Compound  System  Functional  Remark  Result
amorphous Si3N4 with 4.3 NH2 and 4.3 NH per nm²  reaction N-H* + SiMe2(NMe2)2 → N-SiMe2(NMe2)* + HNMe2 (SiMe2(NMe2)2 = bis(dimethylamino)dimethylsilane), 1.16 nm² cell, gas at 10 Pa  transition-state theory on optB88-vdW//r2SCAN+rVV10  not checked against measurements; its edge-sharing tetrahedra may be unusually reactive; one patch of a glass that a learned potential made; the slab has a lower form  log10(k_des/s⁻¹) of the gaseous product at 250 °C 12.3
non-crystalline SiO2 with 4.1 surface OH groups per square nanometer  reaction O-H* + Hf(OtBu)4 → O-Hf(OtBu)3* + tBuOH (Hf(OtBu)4 = tetrakis(tert-butoxo)hafnium) at a full inhibitor layer of (dimethylamino)trimethylsilane (bound by SiMe3(NMe2) + H* → SiC3H9* + C2H7N; 2.8 per nm²), less one molecule per cell,, in-plane cell area 1.45 nm², pressure of the gas 10 Pa  transition-state theory on r2SCAN+rVV10  not checked against measurements; one patch of a glass that a learned potential made; the slab has a lower form; with estimated vibrations  log10(k_des/s⁻¹) of the gaseous product at 250 °C 9.8; lg of the reactive collision probability at the surface at 250 °C -7.5
non-crystalline HfO2 with 6.7 surface OH groups per square nanometer  reaction C2H5S* + H* → EtSH at a full inhibitor layer of ethanethiol (bound by EtSH + OH* → C2H5S* + H2O; 3.3 per nm²), surface cell area 1.19 nm²  transition-state theory on r2SCAN+rVV10  this method missed its lab check on layers' densities and losses; one patch of a glass that a learned potential made; the reference surface relaxed to a lower form  log10(k_des/s⁻¹) of the gaseous product at 250 °C 3.4
amorphous Al2O3 with 7.2 OH per nm²  reaction [C2H5S2]* + MoO2Cl2 → Cl* + [C2H5S2]MoO2Cl at a full inhibitor layer of 1,2-ethanedithiol (bound by ethanedithiol + OH* → C2H5S2* + H2O; 2.7 per nm²), less one molecule per cell,, 1.11 nm² cell, gas at 10 Pa  transition-state theory on r2SCAN+rVV10  not checked against measurements; one patch of a glass that a learned potential made; the slab has a lower form; with estimated vibrations  log10(k_des/s⁻¹) of the gaseous product at 400 °C 12.6; lg of the reactive collision probability at the surface at 400 °C -1.2